First-principles data

Formula & System & Theory & Remark & ³¹P HFC A_xx (principal value of smallest magnitude) [MHz] & ³¹P A-tensor principal component of second-largest magnitude [MHz] & ³¹P principal hyperfine coupling constant (largest in magnitude) [MHz] \\
\hline
zircon-type hafnium(IV) silicate & B–P defect pair (BSi–PSi), charge -1, spin 1/2, about C1 symmetry, nucleus: P with 4 O at 1.60 to 1.68 Å, part of the defect and with the most spin & HSE06 & this charge is never the stable one; the isotropic part lacks core polarization & 2792 & 2833 & 3205 \\
zinc-blende gallium monophosphide & Si–vacancy defect pair (SiGa–VP), charge +1, spin 1/2, about Cs symmetry, nucleus: P with 1 Si at 2.29 Å and 3 Ga at 2.39 Å, 2.29 Å from the atom with the most spin & HSE06 & this charge is never the stable one; the isotropic part lacks core polarization & 35.6 & 39.1 & 77.3 \\